Computed values

Crystal  Symmetry  Case  Functional  Remark  Specific surface energy [J/m²]
Mn3Co2O8  Pmn21, No. 31  (0 1 2)-oriented surface  r²SCAN  may be polar  1.27
Sn3NiAg8Te4S8  Cm, No. 8  (1 1 -1)-oriented surface  r²SCAN+rVV10  -  0.48
InY3N  Pm-3m, No. 221  (2 1 1)-oriented surface  r²SCAN  -  1.44
D03 Fe3Ga  Fm-3m  (331) surface  r²SCAN  -  2.01
LaCu  Pnma  (211) surface  r²SCAN  -  0.99
InSb-IV  Cmcm, No. 63  (1 0 0)-oriented surface  r²SCAN+rVV10  -  0.50
Ga3KGe  I4mm, No. 107  (2 1 3)-oriented surface  r²SCAN+rVV10  -  0.77
Sr4Zr3TiO12  I4mm  (101) surface  r²SCAN+rVV10  -  1.50
CdCu4Ge2S7  Cc, No. 9  (1 0 1)-oriented surface  r²SCAN  may be polar  0.50
Pd13B2  P-1, No. 2  (1 1 1)-oriented surface  RPBE  -  1.24
Zn31SnO16Se16  C2  (11-1) surface  r²SCAN  -  0.50
Sc3As2S  Immm, No. 71  (1 0 3)-oriented surface  r²SCAN  -  0.69
FeCuSe2  P-42m, No. 111  (2 1 0)-oriented surface  r²SCAN  -  0.62
UCaBa2O6  P21/c, No. 14  (0 1 0)-oriented surface  r²SCAN  -  1.01
GaNbTi  P63/mmc, No. 194  (11-24)-oriented surface  r²SCAN  -  2.34
WTi3Bi6O18  P1, No. 1  (1 -1 3)-oriented surface  r²SCAN  -  0.82
TlTc2Zr3  P-3m1, No. 164  (0001)-oriented surface  r²SCAN  -  1.51
CeB12  Fm-3m, No. 225  (1 0 0)-oriented surface  r²SCAN  -  2.81
Sr2ZrO4  Pbam  (111) surface  r²SCAN  -  0.88
Cd3Au2  R-3m, No. 166  (10-14)-oriented surface  r²SCAN  -  0.64
ordered BiTe0.5S2.5  P21/m, No. 11  (1 0 0)-oriented surface  r²SCAN+rVV10  -  0.23
ScNaS2  P63/mmc, No. 194  (0001)-oriented surface  r²SCAN  -  0.63
Cu2MgSnSe4  I-42m  (001) surface  r²SCAN  -  0.28
Ag5Na  P6/mmm, No. 191  (21-31)-oriented surface  r²SCAN  -  0.80
InCa2  Pnma, No. 62  (2 0 1)-oriented surface  r²SCAN+rVV10  -  0.79
Mo7Ti  P4/mmm, No. 123  (2 0 1)-oriented surface  r²SCAN  -  3.21
orthorhombic ZnSiN2  -  (2 1 0)-oriented surface  r²SCAN+rVV10  -  2.48
GaLa3C  Pm-3m, No. 221  (1 1 1)-oriented surface  r²SCAN  -  0.86
SrIn2P2  P63/mmc  (20-21) surface  r²SCAN  may be polar  0.81
Ga8Ag7LiO16  P1, No. 1  (1 1 1)-oriented surface  r²SCAN  may be polar  0.98
Ir3S8  R-3, No. 148  (21-31)-oriented surface  r²SCAN+rVV10  -  1.22
ordered Ga0.5Al0.5O  Ima2, No. 46  (1 1 2)-oriented surface  r²SCAN  -  0.71